Simulation summary

- a-In-Zn-O (cation ratio In:Zn = 5:1), In atom (bonded to 5 O; 2.27 Å from the defect) at an O vacancy holding two H (charge 0; as two H on metals; the missing O was bonded to 3 In; nearest metals In at 1.8 Å, In at 2.3 Å, In at 2.4 Å, In at 3.1 Å and In at 3.3 Å): r2SCAN (remark: not checked against measurements; a learned potential made the glass; with the core hole its sign may differ) initial-state In 1s binding-energy shift (relative to its element's mean in the defect-free film) 0.50 eV, initial-state In 1s binding-energy shift (relative to the same atom without the defect) 0.30 eV